LDA run on Mg₂ZnCdSe₄ (space group No. 8), (010) in-plane biaxial strain of +2% finished: E_strained − E_unstrained = 5.774 meV/atom, mean in-plane stress σ_∥ (positive = tensile) = 1.808 GPa
HSE06 run on ZrFeRhGa (space group No. 216), (001) in-plane biaxial strain of +0.75% finished: E_strained − E_unstrained = 1.790 meV/atom, mean in-plane stress σ_∥ (positive = tensile) = 2.621 GPa
PBEsol run on Ga2Al2P3Sb (space group R3m), +4.5% shear strain between [0001] and [1-100] finished: E_strained − E_unstrained = 5.012 meV/atom, shear stress = 1.640 GPa
PET-OMat-S+D3(BJ) (machine-learned potential) run on rutile tin dioxide (space group No. 136), (100) in-plane biaxial strain of -2.4% finished: E_strained − E_unstrained = 11.66 meV/atom, mean in-plane stress σ_∥ (positive = tensile) = -6.717 GPa
BEEF-vdW run on Hg₄SSeTe₂ (space group No. 121), +2.4% [110] uniaxial strain finished: E_strained − E_unstrained = 1.867 meV/atom, tension-positive uniaxial stress = 0.742 GPa
PET-MAD-S 1.6 (machine-learned potential) run on B4P3Sb (space group Amm2), +1.5% uniaxial strain along [001], other dimensions held finished: E_strained − E_unstrained = 2.610 meV/atom, tension-positive uniaxial stress = 4.213 GPa
MACE-MPA-0 (machine-learned potential) run on BeZnSe₂ (space group No. 160), +2% [0001] uniaxial strain finished: E_strained − E_unstrained = 2.949 meV/atom, tension-positive uniaxial stress = 2.274 GPa
r2SCAN run on TaNbMo8 (space group Cmmm), +1% biaxial strain in the (001) plane finished: E_strained − E_unstrained = 3.551 meV/atom, mean in-plane stress σ_∥ (positive = tensile) = 3.607 GPa
r2SCAN run on RbAg₂RhF₆ (space group No. 148), (11-20) in-plane biaxial strain of -0.8% finished: E_strained − E_unstrained = 0.278 meV/atom, mean in-plane stress σ_∥ (positive = tensile) = -0.337 GPa
LDA run on beryllium selenide (space group No. 129), +0.5% [100] uniaxial strain finished: E_strained − E_unstrained = 0.144 meV/atom, tension-positive uniaxial stress = 0.639 GPa
SevenNet-l3i5 (machine-learned potential) run on anti-ThCr2Si2-type La₂BiO₂, (001) in-plane biaxial strain of -0.8% finished: E_strained − E_unstrained = 1.014 meV/atom, mean in-plane stress σ_∥ (positive = tensile) = -0.843 GPa
vdW-DF-cx run on MgZn₂S₃ (space group No. 119), [001], [110] shear strain component = +2.25% finished: E_strained − E_unstrained = 1.139 meV/atom, shear stress = 0.782 GPa
PBEsol run on Cd6Zn2SSe7 (space group P3m1), +4.5% biaxial strain in the (0001) plane, other dimensions held finished: E_strained − E_unstrained = 36.42 meV/atom, mean in-plane stress σ_∥ (positive = tensile) = 4.492 GPa
PET-OMAD-S (machine-learned potential) run on 2H-silver, [11-20], [0001] shear strain component = +1.5% finished: E_strained − E_unstrained = 0.459 meV/atom, shear stress = 0.548 GPa
r2SCAN run on Ca2InSbO6 (space group C2/m), +1.6% biaxial strain in the (100) plane, other dimensions held finished: E_strained − E_unstrained = 7.629 meV/atom, mean in-plane stress σ_∥ (positive = tensile) = 5.797 GPa
PET-OMat-S (machine-learned potential) run on GaBNP (space group No. 156), (0001) in-plane biaxial strain of -3.6% finished: E_strained − E_unstrained = 39.78 meV/atom, mean in-plane stress σ_∥ (positive = tensile) = -15.33 GPa